{"formula": "Ca2N (dicalcium nitride)", "sg": "R-3m", "xc": "revPBE", "density of states N(E) averaged over approximately EF ± 0.2 eV [states/eV per atom]": 0.295, "average Fermi velocity [10⁵ m/s]": 4.704}
{"formula": "CuInO2 (copper indium oxide)", "sg": "P4mm", "case": "at 8 GPa", "xc": "revPBE", "density of states N(E) averaged over approximately EF ± 0.2 eV [states/eV per atom]": 0.267, "average Fermi velocity [10⁵ m/s]": 6.054}